First-principles data

elementary step Al(CH3)2Cl* → Al(CH3)Cl* + CH3* on IrAl(110) (Al/Ir termination) precovered with 2.9 CH2CHCH2 per nm², 1.02 nm² cell; RPBE//rev-vdW-DF2 (remark: no saddle, and the path may rise further); energy of the proposed path's top above the adsorbed reactant 0.33 eV; energy of the proposed path's top relative to the gas-phase reactant 0.19 eV
reaction Ir(EtCp)(CO)2* → Ir(CO)2* + (EtCp)* on Ir(111) precovered with 5.6 NH per nm², 1.61 nm² cell; RPBE//rev-vdW-DF2 (remark: the layer rearranges into a higher form than its reference, and a lower one may exist; an adsorbate's ring lies on the surface, and has nearly left its metal; the layer has a lower arrangement that the search missed; the barrier may be too high, as the path starts above the reactants' lowest state; the search may have missed a lower arrangement of the layer; no saddle, and the path may rise further); energy of the proposed path's top above the adsorbed reactant 0.61 eV
reaction Mo(N(CH3)2)4* → Mo(N(CH3)2)3* + N(CH3)2* on Si-terminated tetragonal MoSi2(112); r²SCAN+rVV10//rev-vdW-DF2 (remark: the same calculation in rev-vdW-DF2 missed its lab check; the barrier may be far too high, as the path may not begin at the reactant's lowest pose; no saddle, as the path falls straight to the products; further bonds break past the saddle); energy of the proposed path's top above the adsorbed reactant 0.28 eV; energy of the proposed path's top relative to the gas-phase reactant -3.14 eV
the reaction SiH3CH3* → SiH2CH3* + H* on Si-terminated tetragonal WSi2(112) precovered with 18.5 W per nm², 1.24 nm² cell; r²SCAN+rVV10//rev-vdW-DF2 (remark: the same calculation in rev-vdW-DF2 missed its lab check on clean surfaces' barriers; an adsorbed state may be short-lived; it may split as it lands; the barrier may be far too high, as the path may not begin at the reactant's lowest pose; the layer is metastable; the barrier may be far too high, as the top wasn't joined to the reactant; no saddle, as the path falls straight to the products); energy of the proposed path's top above the adsorbed reactant 0.54 eV